Calculations on VSe4 in C2/c with LDA yield a density of states within about 0.4 eV of the Fermi energy of 0.324 states/eV per atom. Calculations on SnSi5C2Ge4 in Cm with GGA-PBEsol yield a density of states within about 0.4 eV of the Fermi energy of 0.066 states/eV per atom. Calculations on Ta5Ti2C6Si in R3m (on the lattice of Ta5V2C6Si) with r²SCAN yield a density of states within about 0.4 eV of the Fermi energy of 0.381 states/eV per atom. With GGA-PBE, we obtain for C2HfNb in C2/c a density of states within about 0.4 eV of the Fermi energy of 0.288 states/eV per atom and an energy relative to the Pmmn ordering of -4.721 meV/atom.